{"formula": "CdZnSi2O6", "sg": "Cm", "xc": "MACE-MPA-0 (machine-learned potential)", "arithmetic mean of the Voigt and Reuss shear moduli [GPa]": 87.05, "Young's modulus (Voigt–Reuss–Hill average) [GPa]": 223.2, "highest Gamma-point phonon wavenumber of the calculated cell [cm⁻¹]": 788.9, "enthalpy of mixing ΔH_mix from the C2/m end members ZnSiO3 and CdSiO3 [meV atom⁻¹]": 5.257}